Calculated properties

Q: What does PBEsol give for the (100) facet of monoclinic CuNiO2 (C2/m) (film 12.1 angstroms in thickness)?
A: The magnetic moment is 0.3 μB/atom.

Q: What does r2SCAN give for the (110) facet of tetragonal Zr2NbCN2 (I4/mmm) (film 9.0 angstroms in thickness)?
A: The D(E) averaged from about 0.2 eV below to about 0.2 eV above E_F is 0.365 states/eV per atom.

Q: What does MS-PBEl give for a neutral vacancy on the C sublattice (VC) (site 1 of 2) in monoclinic W4Mo2C3 (Cm) (27-atom host supercell)?
A: The D(E) averaged from about 0.4 eV below to about 0.4 eV above E_F is 0.507 states/eV per atom.

Q: What does HSE06 give for the (001) facet of orthorhombic Cs2IrOCl5 (Cmcm) (film 17.3 angstroms in thickness)?
A: The γ_surf is 0.1 J/m^2.

Q: What does LDA give for a neutral vacancy on the S sublattice (VS) (site 1 of 3) in tetragonal Pb7S5Se2 (I4/mmm) (relative to the pure elements, supercell of 28 atoms)?
A: The formation energy is 2.2 eV.

Q: What does HSE03 give for substitutional Ti (TiW) (14-fold site) in cubic wolfram (W) (Pm-3n) (with 6.25% titanium)?
A: The D(E) averaged from about 0.4 eV below to about 0.4 eV above E_F is 0.450 states/eV per atom.

Q: What does MS1 give for the (101) facet of tetragonal Rh3Si (I4/mcm) (film 10.8 angstroms in thickness)?
A: The D(E) averaged from about 0.2 eV below to about 0.2 eV above E_F is 0.835 states/eV per atom.

Q: What does r2SCAN give for InGaTe3 (P1)?
A: The calculated widest band gap in the vicinity of the Fermi level is 0.672 eV and the calculated energy gap between occupied and unoccupied states is 0.672 eV.

Q: What does SCAN give for tetragonal Hf4Ti2OsRu (P4/mmm) (remark: doubtful: it includes the strain energy of another functional's geometry)?
A: The Hf2TiRu–Hf2TiOs mixing energy (P4/mmm endmembers as reference) is -2.837 meV per atom.

Q: What does HSEsol give for the (101) facet of tetragonal Sr2Cu (I4/mcm) (film 5.1 angstroms in thickness)?
A: The D(E) averaged from about 0.2 eV below to about 0.2 eV above E_F is 0.717 states/eV per atom.

Task: estimate the SCAN+rVV10 result for the (10-10) facet of trigonal Sc3Pt2 (P-3m1) (film 3.9 angstroms in thickness) (remark: doubtful: it includes the strain energy of another functional's geometry).
Answer: γ_surf 2.0 J/m^2

Q: What does r2SCAN give for monoclinic Gd2O3 (C2/m)?
A: The highest spin moment of any atom is 6.917 μ_B.

Task: estimate the r2SCAN+D3(BJ)-ATM result for trigonal CsCdTlCl6 (P312) (remark: doubtful).
Answer: directionally averaged hole effective mass (harmonic mean) 4.346 m_e

Task: estimate the PBEsol+D3(BJ) result for As-site Si (SiAs) (next to 1 Al and 3 Ga) in trigonal Ga3AlN2As2 (P3m1) (substituted fraction x = 1/8) (remark: doubtful: it includes the strain energy of another functional's geometry).
Answer: substitution energy 0.8 eV

Task: estimate the vdW-DF result for the (001) facet of tetragonal Pd8Al (I4/mmm) (film 3.9 angstroms in thickness).
Answer: D(E) averaged from about 0.2 eV below to about 0.2 eV above E_F 1.332 states/eV per atom

Task: estimate the r2SCAN result for trigonal Sr5Ta4O15 (P-3m1).
Answer: formation enthalpy -3.3 eV per atom